DFT results

At the r2SCAN+rVV10 on rev-vdW-DF2 geometries level, an ordered monolayer of the alcohol C10H5F17O (R-OH → RO* + H*, R = 1H,1H,2H,2H-perfluorodecyl, H* on a surface anion) on bare MgO(100) (3.25 molecules per nm², 2 per cell) (remark: not checked against measurements; protons moved, so the layer isn't quite the equation's product) shows an energy change per molecule on reaction of the gas with the uncoated surface (negative if energy is released) of -1.76 eV.

According to optB88-vdW on rev-vdW-DF2 geometries, an ordered monolayer of the carboxylic acid C7H6O2 (R-COOH → RCOO* + ½ H2, R = phenyl) on clean rhodium (111) surface (3.22 × 10¹⁴ molecules/cm², 1 per cell) (remark: not checked against measurements) has an energy change per molecule on reaction of the gas with the uncoated surface (negative if energy is released) of -1.27 eV.

According to r2SCAN+rVV10 on rev-vdW-DF2 geometries, an ordered monolayer of the phosphonic acid C2H7O3P (R-PO(OH)2 → RPO3H* + ½ H2, R = ethyl) on bare Pt(111) (4.28 molecules per nm², 2 per cell) (remark: not checked against measurements) has an energy change per molecule on reaction of the gas with the uncoated surface (negative if energy is released) of -1.14 eV and a work function of the unfunctionalized surface of 5.84 eV.

At the rev-vdW-DF2 level, an ordered monolayer of the phosphonic acid C2H7O3P (R-PO(OH)2 → RPO3H* + ½ H2, R = ethyl) on clean iridium (111) surface (3.93 × 10¹⁴ molecules/cm², 1 per cell) (remark: not checked against measurements; a thicker slab probably binds a little more strongly) shows an energy change per molecule on reaction of the gas with the uncoated surface (negative if energy is released) of -1.44 eV and a SAM formation energy per area vs the unfunctionalized surface and gas-phase precursor (favorable when negative) of -5.6 eV/nm².

At the BEEF-vdW on rev-vdW-DF2 geometries level, an ordered monolayer of the thiol C6H5F9S (R-SH → RS* + H*, R = 1H,1H,2H,2H-perfluorohexyl, H* on a surface anion) on bare AlN(10-10) (2.16 molecules per nm², 1 per cell) (remark: not checked against measurements) shows an energy change per molecule on reaction of the gas with the uncoated surface (negative if energy is released) of -3.25 eV.

At the BEEF-vdW on rev-vdW-DF2 geometries level, an ordered monolayer of the carboxylic acid C7H5F9O2 (R-COOH → RCOO* + ½ H2, R = 1H,1H,2H,2H-perfluorohexyl) on clean TiN(100) surface (3.74 × 10¹⁴ molecules/cm², 2 per cell) (remark: not checked against measurements) shows an energy change per molecule on reaction of the gas with the uncoated surface (negative if energy is released) of -2.49 eV and a work function of the unfunctionalized surface of 3.15 eV.

At the BEEF-vdW on rev-vdW-DF2 geometries level, an ordered monolayer of C6H6O (R-OH → RO* + ½ H2, R = phenyl) on bare Al(111) (4.84 molecules per nm², 2 per cell) (remark: not checked against measurements; a thicker slab binds a little more weakly) shows an energy change per molecule on reaction of the gas with the uncoated surface (negative if energy is released) of -1.20 eV.

According to rev-vdW-DF2, an ordered monolayer of the amine C10H6F17N (R-NH2 → RNH2*, R = 1H,1H,2H,2H-perfluorodecyl) on bare CoSi2(111), ending in a Si-Co-Si trilayer (2.73 molecules per nm², 1 per cell) (remark: not checked against measurements) has an energy change per molecule on reaction of the gas with the uncoated surface (negative if energy is released) of -1.60 eV, a SAM formation energy per area vs the unfunctionalized surface and gas-phase precursor (favorable when negative) of -4.4 eV/nm² and a work function of the unfunctionalized surface of 5.31 eV.

At the optB88-vdW on rev-vdW-DF2 geometries level, an ordered monolayer of the silanetriol C12H28O3Si (O-H* + R-Si(OH)3 → O-Si(OH)2R* + H2O, R = dodecyl) on hydroxylated wurtzite ZnO(0001), with 5.6 bridging OH per nm² (3.7 × 10¹⁴ molecules/cm², 2 per cell) (remark: not checked against measurements; the polar slab has an unscreened field; the silanes aren't cross-linked; protons moved, so the layer isn't quite the equation's product; includes a rearrangement of the surface) shows an energy change per molecule on reaction of the gas with the uncoated surface (negative if energy is released) of -2.91 eV.

According to BEEF-vdW on rev-vdW-DF2 geometries, an ordered monolayer of the carboxylic acid C12H24O2 (R-COOH → RCOO* + H*, R = undecyl, H* on a surface anion) on clean rutile TiO2(110) slab (5.23 × 10¹⁴ molecules/cm², 2 per cell) (remark: not checked against measurements; sensitive to the slab's thickness; not every molecule is bonded to the surface; protons moved, so the layer isn't quite the equation's product) has an energy change per molecule on reaction of the gas with the uncoated surface (negative if energy is released) of -1.64 eV.

At the rev-vdW-DF2 level, an ordered monolayer of the phosphonic acid C6H2F5O3P (R-PO(OH)2 → RPO3H* + ½ H2, R = pentafluorophenyl) on clean NiAl(110) surface (4.33 × 10¹⁴ molecules/cm², 2 per cell) (remark: not checked against measurements) shows an energy change per molecule on reaction of the gas with the uncoated surface (negative if energy is released) of -2.43 eV, a SAM formation energy per area vs the unfunctionalized surface and gas-phase precursor (favorable when negative) of -10.5 eV/nm² and a work function of the unfunctionalized surface of 4.90 eV.

According to r2SCAN+rVV10 on rev-vdW-DF2 geometries, an ordered monolayer of the alcohol C8H18O (R-OH → RO* + ½ H2, R = octyl) on clean molybdenum (110) surface (4.77 × 10¹⁴ molecules/cm², 1 per cell) (remark: not checked against measurements) has an energy change per molecule on reaction of the gas with the uncoated surface (negative if energy is released) of -2.34 eV and a work function of the unfunctionalized surface of 4.76 eV.

At the r2SCAN+rVV10 on rev-vdW-DF2 geometries level, an ordered monolayer of the sulfonic acid C8H18O3S (R-SO3H → RSO3* + ½ H2, R = octyl) on clean tantalum (110) surface (4.35 × 10¹⁴ molecules/cm², 1 per cell) (remark: not checked against measurements) shows an energy change per molecule on reaction of the gas with the uncoated surface (negative if energy is released) of -3.30 eV and a work function of the unfunctionalized surface of 5.01 eV.

According to optB88-vdW on rev-vdW-DF2 geometries, an ordered monolayer of the phosphonic acid C12H27O3P (R-PO(OH)2 → RPO3H* + ½ H2, R = dodecyl) on bare Ti(0001) (4.49 molecules per nm², 1 per cell) (remark: not checked against measurements; r2SCAN+rVV10's magnetism here may be an artefact; without spin, though the layer may be magnetic) has an energy change per molecule on reaction of the gas with the uncoated surface (negative if energy is released) of -5.36 eV.

At the BEEF-vdW on rev-vdW-DF2 geometries level, an ordered monolayer of the amine C8H19N (R-NH2 → RNH2*, R = octyl) on bare Cu(110) (4.46 molecules per nm², 2 per cell) (remark: not checked against measurements; a thicker slab binds a little more weakly) shows an energy change per molecule on reaction of the gas with the uncoated surface (negative if energy is released) of -0.93 eV.

According to optB88-vdW on rev-vdW-DF2 geometries, an ordered monolayer of the sulfonic acid C4H10O3S (R-SO3H → RSO3* + H*, R = butyl, H* on a surface anion) on clean GaN(10-10) surface (4.06 × 10¹⁴ molecules/cm², 2 per cell) (remark: not checked against measurements) has an energy change per molecule on reaction of the gas with the uncoated surface (negative if energy is released) of -3.99 eV.

At the BEEF-vdW on rev-vdW-DF2 geometries level, an ordered monolayer of the thiol C4H10S (R-SH → RS* + ½ H2, R = butyl) on clean RuAl(110) surface (3.19 × 10¹⁴ molecules/cm², 2 per cell) (remark: not checked against measurements; r2SCAN+rVV10's magnetism here may be an artefact) shows an energy change per molecule on reaction of the gas with the uncoated surface (negative if energy is released) of -1.93 eV and a work function of the unfunctionalized surface of 4.91 eV.

At the optB88-vdW on rev-vdW-DF2 geometries level, an ordered monolayer of the alcohol C8H18O (R-OH → RO* + H*, R = octyl, H* on a surface anion) on clean RuO2(110) surface (2.55 × 10¹⁴ molecules/cm², 1 per cell) (remark: not checked against measurements; r2SCAN+rVV10's magnetism here may be an artefact; without spin, though the layer may be magnetic) shows an energy change per molecule on reaction of the gas with the uncoated surface (negative if energy is released) of -2.76 eV.

According to BEEF-vdW on rev-vdW-DF2 geometries, an ordered monolayer of the phosphonic acid C8H19O3P (R-PO(OH)2 → RPO3H* + H*, R = octyl, H* on a surface anion) on bare tetragonal SrTiO3(001), SrO-ended (2.2 molecules per nm², 2 per cell) (remark: not checked against measurements; protons moved, so the layer isn't quite the equation's product; includes a rearrangement of the surface) has an energy change per molecule on reaction of the gas with the uncoated surface (negative if energy is released) of -3.58 eV.

At the optB88-vdW on rev-vdW-DF2 geometries level, an ordered monolayer of the phosphonic acid C12H27O3P (R-PO(OH)2 → RPO3H* + ½ H2, R = dodecyl) on bare WC(0001), ending in W (4.55 molecules per nm², 1 per cell) (remark: not checked against measurements) shows an energy change per molecule on reaction of the gas with the uncoated surface (negative if energy is released) of -4.38 eV.

According to rev-vdW-DF2, an ordered monolayer of the thiol C10H5F17S (R-SH → RS* + ½ H2, R = 1H,1H,2H,2H-perfluorodecyl) on uncoated θ-TaN(0001) whose outermost layer is Ta (3.84 × 10¹⁴ molecules/cm², 2 per cell) (remark: not checked against measurements; the uncoated surface has a lower, rebuilt form) has an energy change per molecule on reaction of the gas with the uncoated surface (negative if energy is released) of -3.61 eV and a SAM formation energy per area vs the unfunctionalized surface and gas-phase precursor (favorable when negative) of -13.9 eV/nm².

According to rev-vdW-DF2, an ordered monolayer of the phosphonic acid C12H24F3O3P (R-PO(OH)2 → RPO3H* + ½ H2, R = 12,12,12-trifluorododecyl) on bare Au(111) (3.92 molecules per nm², 2 per cell) (remark: not checked against measurements; without the herringbone reconstruction) has an energy change per molecule on reaction of the gas with the uncoated surface (negative if energy is released) of -1.37 eV, a SAM formation energy per area vs the unfunctionalized surface and gas-phase precursor (favorable when negative) of -5.4 eV/nm² and a work function of the unfunctionalized surface of 5.49 eV.

According to BEEF-vdW on rev-vdW-DF2 geometries, an ordered monolayer of the alkyne C6H10 (Ge-H* + R-C≡CH → Ge-CH=CHR*, R = butyl) on Ge(111), with one H on each top Ge atom (3.61 molecules per nm², 1 per cell) (remark: not checked against measurements) has an energy change per molecule on reaction of the gas with the uncoated surface (negative if energy is released) of -1.94 eV.

According to BEEF-vdW on rev-vdW-DF2 geometries, an ordered monolayer of the thiol C12H10S (R-SH → RS* + ½ H2, R = biphenyl-4-yl) on bare Co(0001) (4.76 molecules per nm², 2 per cell) (remark: not checked against measurements) has an energy change per molecule on reaction of the gas with the uncoated surface (negative if energy is released) of -1.63 eV and a work function of the unfunctionalized surface of 5.14 eV.